Computed values

The Cl-Ti pair (Cl_{C}–Ti_{Si}) in 4H-SiC (4H polytype, charge 0, spin 1/2, on the quasi-cubic site of C and the quasi-cubic site of Si, about Cs symmetry, nucleus: C with 3 Si at 1.84 to 1.87 Å and 1 Ti at 1.96 Å, 1.96 Å from the atom with the most spin) was studied in r2SCAN on HSE06 geometries (remark: the ground state is unsure), where its site spin magnetisation (Voronoi-cell integration) equals -0.013 electrons.
Within DD-PBE0 on HSE06 geometries, the Al-H pair (Al_{Hf}–H_{i}) in HfZrO4 (hafnium zirconium oxide) (Pc) (polar orthorhombic phase, Hf and Zr in alternate (001) planes, charge -1, spin 1/2, about C1 symmetry, nucleus: Hf with 7 O at 2.06 to 2.34 Å, 3.28 Å from the atom with the most spin) (remark: this charge is never the stable one) is found to have a site spin magnetisation (Voronoi-cell integration) of 0.076 electrons.
Within DD-PBE0 on HSE06 geometries, the Hf-Y pair (Hf_{Al}–Y_{Al}) in AlN (aluminum nitride) (charge -1, spin 1, about Cs symmetry, nucleus: Y with 5 N at 2.18 to 2.97 Å, part of the defect, 2.92 Å from the atom with the most spin) is found to have a site spin magnetisation (Voronoi-cell integration) of 0.360 electrons.
Y on Hf's site next to interstitial H in HfO2 (Pca21) (charge +1, spin 1/2, about C1 symmetry, nucleus: Hf with 7 O at 2.05 to 2.22 Å, 2.15 Å from the atom with the most spin) was studied in HSE06 (remark: the electron may be partly the host's own), where its site spin magnetisation (Voronoi-cell integration) equals -0.019 electrons, its site-projected net spin of s character (PAW sphere) equals -0.001 electrons, its p-projected spin magnetization within the atom's PAW sphere equals -0.001 electrons and its d contribution to the site's PAW-sphere spin magnetisation equals -0.019 electrons.
Ag on Si's site in diamond cubic Si (Fd-3m) (charge +1, spin 1, about Cs symmetry, nucleus: Si with 4 Si at 2.35 to 2.36 Å, 3.75 Å from the atom with the most spin, mean of 2 alike) was studied in PBEsol on HSE06 geometries (remark: the ground state is unsure), where its site spin magnetisation (Voronoi-cell integration) equals 0.035 electrons.
Within PBEsol on HSE06 geometries, the Hf-O pair (Hf_{La}–O_{i}) in hexagonal La2O3 (P-3m1) (charge 0, spin 1/2, about Cs symmetry, nucleus: Hf with 5 O at 2.00 to 2.11 Å, part of the defect, 3.32 Å from the atom with the most spin) (remark: this charge is never the stable one) is found to have a site spin magnetisation (Voronoi-cell integration) of 0.004 electrons.
Within DD-PBE0 on HSE06 geometries, Nb on Si's site in zinc-blende SiGe (F-43m) (an ordered alloy, charge -1, spin 1, about Td symmetry, nucleus: Ge with 3 Si at 2.38 Å and 1 Nb at 2.53 Å, 2.53 Å from the atom with the most spin, mean of 4 alike) is found to have a site spin magnetisation (Voronoi-cell integration) of 0.037 electrons.
Within HSE06, the Hf-Ti pair (Hf_{Zr}–Ti_{Zr}) in monoclinic ZrO2 (charge -1, spin 1/2, about C1 symmetry, nucleus: Ti with 7 O at 2.03 to 2.34 Å, part of the defect and with the most spin) is found to have a site spin magnetisation (Voronoi-cell integration) of 0.903 electrons, a site-projected net spin of s character (PAW sphere) of 0.005 electrons, a p-projected spin magnetization within the atom's PAW sphere of 0.006 electrons and a d contribution to the site's PAW-sphere spin magnetisation of 0.870 electrons.
Within r2SCAN on HSE06 geometries, the N-Cu pair (N_{O}–Cu_{i}) in sapphire (Al2O3) (charge +3, spin 3/2, about C1 symmetry, nucleus: O with 4 Al at 1.89 to 2.17 Å and 1 Cu at 1.93 Å, 2.75 Å from the atom with the most spin) is found to have a site spin magnetisation (Voronoi-cell integration) of 0.161 electrons.
Within r2SCAN on HSE06 geometries, C on O's site next to interstitial K in alpha-quartz SiO2 (P3221) (charge +1, spin 1, about C1 symmetry, nucleus: Si with 3 O at 1.61 to 1.63 Å and 1 C at 1.82 Å, 1.82 Å from the atom with the most spin) is found to have a site spin magnetisation (Voronoi-cell integration) of 0.028 electrons.
Within PBEsol on HSE06 geometries, Si on In's site next to interstitial H in zinc-blende InP (F-43m) (charge +1, spin 1/2, about C3v symmetry, nucleus: In with 4 P at 2.55 to 2.56 Å, 6.23 Å from the atom with the most spin, mean of 3 alike) (remark: this charge is never the stable one) is found to have a site spin magnetisation (Voronoi-cell integration) of 0.005 electrons.
In-site Au (Au_{In}) in c-In2O3 (charge +1, spin 1/2, on the In site with 6 O at a mean 2.18 Å, about Ci symmetry, nucleus: In with 6 O at 2.13 to 2.23 Å, 3.87 Å from the atom with the most spin, mean of 2 alike) was studied in HSE06 (remark: this charge is never the stable one), where its site spin magnetisation (Voronoi-cell integration) equals 0.001 electrons, its site-projected net spin of s character (PAW sphere) equals -0.001 electrons and its d contribution to the site's PAW-sphere spin magnetisation equals 0.002 electrons.
Within HSE06, the F-vacancy pair (F_{O}–Vac_{Mg}) in MgO (magnesium oxide) (charge +1, spin 1, about Cs symmetry, nucleus: F with 5 Mg at 2.08 to 2.20 Å, part of the defect, 4.32 Å from the atom with the most spin) (remark: HSE06, which gave the structure, may spread the hole too far) is found to have a site spin magnetisation (Voronoi-cell integration) of -0.001 electrons and a p-projected spin magnetization within the atom's PAW sphere of 0.001 electrons.
Be on Ga's site next to In on Ga's site in β-Ga2O3 (C2/m) (charge +1, spin 1, on the Ga site with 4 O at a mean 1.84 Å and the Ga site with 6 O at a mean 2.00 Å, about C1 symmetry, nucleus: Ga with 6 O at 1.91 to 2.11 Å, 4.19 Å from the atom with the most spin) was studied in HSE06, where its site spin magnetisation (Voronoi-cell integration) equals -0.005 electrons, its site-projected net spin of s character (PAW sphere) equals -0.002 electrons, its p-projected spin magnetization within the atom's PAW sphere equals -0.004 electrons and its d contribution to the site's PAW-sphere spin magnetisation equals -0.001 electrons.
Ga-site Pt (Pt_{Ga}) in GaAs (gallium arsenide) (charge +1, spin 1, about Cs symmetry, nucleus: Ga with 4 As at 2.44 to 2.47 Å, 4.04 Å from the atom with the most spin, mean of 3 alike) was studied in r2SCAN on HSE06 geometries (remark: the ground state is unsure; sensitive to the k-mesh), where its site spin magnetisation (Voronoi-cell integration) equals 0.026 electrons.
The Al-vacancy pair (Al_{Y}–Vac_{O}) in cubic Y2O3 (charge +1, spin 1/2, on the Y site with 6 O at a mean 2.28 Å, about C1 symmetry, nucleus: Y with 5 O at 2.21 to 2.37 Å, with the most spin) was studied in PBEsol on HSE06 geometries, where its site spin magnetisation (Voronoi-cell integration) equals 0.221 electrons.